Simulation summary

Calculations on neutral Se(Bi) (site 1 of 2) in GeBi2Se2Te2 (space group R3m) (28 atoms per supercell, pure elements as reference) with rev-vdW-DF2 yield a formation energy E_f of 1.27 eV. With PET-OMat-S (machine-learned potential), we obtain for neutral V(Zr) in ordered Zr0.25Ti0.75O2 (space group Cmmm) (48 atoms per supercell, pure elements as reference) a formation energy E_f of 15.10 eV. Calculations on neutral As(In) in InGaAlAs3 (space group P3m1) (24 atoms per supercell, pure elements as reference) with DFT-PBE (remark: doubtful: it includes the strain energy of another functional's geometry) yield a formation energy E_f of 1.39 eV. With SevenNet-0 (machine-learned potential), we obtain for neutral F(i) in cotunnite-type CaH2 (24-atom supercell, Ca-rich conditions) a formation energy E_f of -3.78 eV. With DFT-PBEsol, we obtain for neutral V(Ni) in La2Ni2In (space group P4/mbm) (30 atoms per supercell, pure elements as reference) a formation energy E_f of 0.43 eV. Calculations on a neutral N vacancy (next to 3 Ga and 1 In) in InGa2Al2N5 (space group Cm) (30-atom cell, from the pure elements) with DFT (LDA) (remark: doubtful: it includes the strain energy of another functional's geometry) yield a formation energy E_f of 3.72 eV. Calculations on a neutral Zn vacancy (site 1 of 4) in MgZn4O5 (space group R3m) (30-atom cell, from the pure elements) with SevenNet-l3i5 (machine-learned potential) yield a formation energy E_f of 5.22 eV. With WC, we obtain for neutral H(i) in WIr3O8 (space group Cmmm) (24 atoms per supercell, pure elements as reference) (remark: doubtful: it includes the strain energy of another functional's geometry) a formation energy E_f of -0.01 eV.